DFT results

Compound	System	Theory	Remark	Fermi level above the monoclinic HfO2 VBM at which charge states +1 and 0 have equal formation energy [eV]
V_O–F pair near the monoclinic HfO2(001)/amorphous SiO2 heterointerface	d = 0.5 Å from interface 2 into m-HfO2	DFT-HSE06	one site in one model; a metastable level; this method missed its lab check	4.10